InGa2N3 in I-4m2, -1% uniaxial strain along [001]; DFT (LDA); hole effective mass (harmonic mean over directions): 0.230 m_e